Computed values

Within r²SCAN+rVV10, a surface W atom (bonded to 10 W, and to O and S of the adsorbate; 0.1 Å above the adsorbate-free surface's top heavy atom) beside reacted SOCl2 (split into S (on W), O (on W) and 2 × Cl (on W)) on clean (110) surface of tungsten (adsorbed at an areal density of 0.88/nm²) (remark: other products may be lower) is found to have a shortest W–W bond of 2.70 angstrom, a largest bond length d(W–W) of 3.19 angstrom, a r(W_surf–O_ads) of 2.07 angstrom and a r(W_surf–S_ads) of 2.78 angstrom.